Simulation summary

| compound | space group | theory | remark | result |
|---|---|---|---|---|
| Magnéli phase tetratitanium heptoxide | - | vdW-DF-cx | - | local spin moment on Ti 0.23 μB |
| titanium(III) oxychloride | Pmmn, No. 59 | PBE | - | local spin moment on Ti 0.00 μB |
| B2 TiCo | Pm-3m | revPBE+D3 | - | local spin moment on Ti 0.01 μB; local spin moment on Co 0.91 μB |
| rhombohedral titanium trifluoride | - | RPBE | - | local spin moment on Ti 0.74 μB |
| CdI2-type titanium dichloride | - | B3LYP | it relaxed far from the starting structure | local spin moment on Ti 1.57 μB |
| γ-titanium aluminide | P4/mmm, No. 123 | AM05 | - | local spin moment on Ti 0.00 μB |
| titanium dibromide | P-3m1, No. 164 | BEEF-vdW | - | local spin moment on Ti 1.52 μB |
| B19 TiPt | Pmma | rev-vdW-DF2 | - | local spin moment on Ti 0.00 μB |